Within r2SCAN on r2SCAN+rVV10 geometries, intact adsorbed SiH3(NEt2) on Ru(0001) with one fcc-bound H atom per top-layer Ru atom (0.99 nm⁻² coverage) is found to have a work function after adsorption of 4.01 eV. Intact adsorbed GeCl2 on bare (111)-oriented copper surface (1.14 nm⁻² coverage) was studied in r2SCAN on r2SCAN+rVV10 geometries (remark: at best metastable, as a reacted form is lower), where its work function after adsorption equals 4.82 eV. Intact adsorbed pyridine on bare (111)-oriented palladium surface (0.95 nm⁻² coverage) was studied in r2SCAN on r2SCAN+rVV10 geometries, where its work function after adsorption equals 4.46 eV.